When Rb₂Nb₂₅Sb₆Te₄I₂ (space group P4̄m2, tetragonal) is calculated with r2SCAN+rVV10, the formation energy is -0.44 eV per atom.
We ran HSE06+D3 on TaB₁₇N₁₈ (space group Cm, monoclinic) and found that its formation energy is -1.16 eV per atom.
When NaPd₂GaSe₄ (space group Pmmn, orthorhombic) is calculated with DFT-HSE06, the formation energy is -0.69 eV per atom.
We ran DFT-PBEsol on MoGeSb (space group P4/nmm) and found that its formation energy is -0.04 eV per atom.
We ran DFT-r2SCAN on Na₃Pt₄Ga₇ (space group Immm, orthorhombic) and found that its formation energy is -0.53 eV per atom.
We ran DFT-HSE06 on ZnAl₂GeAs₄ (space group P222₁, orthorhombic) and found that its formation energy is -0.41 eV per atom.
We ran DFT-HSE06 on Na2Ba2YB3N6 (space group Fmmm) and found that its formation energy is -0.99 eV per atom.
When Mg2HfO4 (space group P4122) is calculated with r2SCAN+rVV10, the formation energy is -3.32 eV per atom.
We ran DFT-r2SCAN on Li₂Co₁₂Ni₇ (space group P3m1, trigonal) and found that its formation energy is 0.02 eV per atom.
We ran DFT-r2SCAN on HgZn₃Ga₂Al₂As₄S₄ (space group P1, triclinic) and found that its formation energy is -0.66 eV per atom.
When GeSi7C8 (space group F-43m) is calculated with r2SCAN+rVV10, the formation energy is -0.24 eV per atom.
We ran DFT-r2SCAN on MoSn₁₅Ge₁₆Si₃₂ (space group P4̄, tetragonal) and found that its formation energy is 0.13 eV per atom.